Formula & Symmetry & System & Functional & Remark & Result \\
\hline
ZrSiO4 & I41/amd & Sr on Si's site, in the growth that favours it most, with chemical potentials relative to the elements of -5.91 eV for Sr and -7.11 eV for Si & r2SCAN with HSE06 band edges & not converged with the cell's size; not checked against measurements & formation energy at the VBM for charge state 0 7.35 eV; formation energy at the VBM for charge state -2 12.17 eV; formation energy ΔE$_{f}$ with the Fermi level at the center of the bandgap 5.72 eV \\
orthorhombic ZrPbO$_{3}$ & - & point defect $\mathrm{N_{i}}$, dopant-favourable growth limit, μ_N − μ_N(elemental) = -1.03 eV & r2SCAN with HSE06 band edges & a lower state may be missing; not checked against measurements & formation energy at the VBM for charge state -2 9.23 eV; formation energy ΔE$_{f}$ with the Fermi level at the center of the bandgap 4.23 eV \\
Ge & - & point defect $\mathrm{Zr_{Ge}}$, under the most favourable growth conditions for the dopant, Δμ_Zr = -1.89 eV and Δμ_Ge = 0 eV relative to the elemental phases & r2SCAN with HSE06 band edges & an unsure finite-size correction; not checked against measurements & formation energy at the VBM for charge state -1 4.28 eV \\
ordered In$_{0.25}$Al$_{0.75}$As & P$\bar{4}$3m, No. 215 & point defect $\mathrm{Rh_{In}}$, chemically ordered alloy, growth conditions giving the lowest formation energy, Δμ(Rh) = -1.3 eV, Δμ(In) = -0.56 eV with respect to elemental Rh and In & r2SCAN with HSE06 band edges & the defect may not keep this charge in a larger cell; an unsure finite-size correction; not checked against measurements & formation energy at the VBM for charge state -3 8.64 eV \\
HfZrO4 & P-1 & Ga on Hf's site, an ordered alloy, in the growth that favours it most, with chemical potentials relative to the elements of -3.57 eV for Ga and -9.21 eV for Hf & r2SCAN with HSE06 band edges & not checked against measurements & formation energy at the VBM for charge state +1 1.56 eV \\
rhombohedral NbLiO$_{3}$ & R3c, No. 161 & point defect $\mathrm{Y_{Nb}}$, under the most favourable growth conditions for the dopant, Δμ_Y = -8.67 eV and Δμ_Nb = -7.72 eV relative to the elemental phases & r2SCAN with HSE06 band edges & not checked against measurements & formation energy at the VBM for charge state 0 4.25 eV \\
galena (PbS) & Fm$\bar{3}$m, No. 225 & point defect $\mathrm{Sb_{S}}$, under the most favourable growth conditions for the dopant, Δμ_Sb = 0 eV and Δμ_S = -1.26 eV relative to the elemental phases & r2SCAN+rVV10 with HSE06 band edges & not checked against measurements & formation energy at the VBM for charge state +1 1.67 eV; formation energy at the VBM for charge state -1 1.11 eV; formation energy ΔE$_{f}$ with the Fermi level at the center of the bandgap 0.71 eV \\
MgAl2O4 spinel & Fd-3m & interstitial Ru, in the growth that favours it most, with chemical potentials relative to the elements of 0 eV for Ru & r2SCAN with HSE06 band edges & a lower state may be missing; the guest may have taken a host atom's site; an unsure finite-size correction; not checked against measurements & formation energy at the VBM for charge state +4 -4.18 eV \\
ordered AlSb$_{0.75}$As$_{0.25}$ & P$\bar{4}$3m, No. 215 & point defect $\mathrm{C_{Al}}$, chemically ordered alloy, growth conditions giving the lowest formation energy, Δμ(C) = 0 eV, Δμ(Al) = -0.48 eV with respect to elemental C and Al & r2SCAN+rVV10 with HSE06 band edges & not checked against measurements & formation energy at the VBM for charge state +1 3.66 eV; formation energy at the VBM for charge state 0 4.42 eV; formation energy at the VBM for charge state -1 5.51 eV; formation energy ΔE$_{f}$ with the Fermi level at the center of the bandgap 4.38 eV \\
ordered Ga$_{0.75}$Al$_{0.25}$P & P$\bar{4}$3m, No. 215 & point defect $\mathrm{Si_{i}}$, chemically ordered alloy, growth conditions giving the lowest formation energy, Δμ(Si) = 0 eV with respect to elemental Si & r2SCAN with HSE06 band edges & a lower state may be missing; an unsure finite-size correction; not checked against measurements & formation energy at the VBM for charge state +3 1.95 eV \\
2H-MoSe$_{2}$ & - & point defect $\mathrm{Pb_{Mo}}$, under the most favourable growth conditions for the dopant, Δμ_Pb = -1.33 eV and Δμ_Mo = -2.27 eV relative to the elemental phases & r2SCAN+rVV10 with HSE06 band edges & not checked against measurements & formation energy at the VBM for charge state +1 4.28 eV; formation energy at the VBM for charge state 0 4.38 eV; formation energy at the VBM for charge state -1 4.93 eV; formation energy at the VBM for charge state -2 5.91 eV; formation energy ΔE$_{f}$ with the Fermi level at the center of the bandgap 4.24 eV \\
C-type Dy$_{2}$O$_{3}$ & - & point defect $\mathrm{Zn_{Dy}}$, 8a site, 6-fold coordinated by O, average neighbour distance 2.28 Å, at the chemical potentials giving the lowest formation energy, μ_Zn = -2.18 eV and μ_Dy = -7.83 eV referenced to the elements & r2SCAN with HSE06 band edges & the guest's 4f shell is frozen; not checked against measurements & formation energy at the VBM for charge state -2 9.56 eV \\